Computed values

When a Zn atom (bonded to 4 O; 3.49 Å from the defect) at an O vacancy holding one H (charge +1; as H on metal; the missing O was bonded to 3 In and 1 Ga; nearest metals Ga at 1.9 Å, In at 2.3 Å, In at 2.4 Å, In at 2.5 Å and In at 3.0 Å) in InGaZnO4 (amorphous, low density, 5.53 g/cm³) is calculated with r²SCAN (remark: not checked against measurements; a learned potential made the glass; without the cell's charged background, about 0.2 eV higher per unit of positive charge; with the core hole its sign may differ), the initial-state Zn 1s binding-energy shift (relative to its element's mean in the defect-free film) is 0.02 eV and the initial-state Zn 1s binding-energy shift (relative to the same atom without the defect) is 0.07 eV.